K3FeAs2O6 (P-3m1)
functional: r2SCAN+U shifted to the HSE06 gap
calculated offset of the absorption onset above the band gap: 0.23 eV
direct-transition absorption onset at α = 10 × 10⁴ cm⁻¹: 3.27 eV
direct-transition absorption coefficient α(589 nm): 0.00 per μm
ideal solar cell efficiency η (thickness L = 0.5 μm, direct absorption): 6.7 %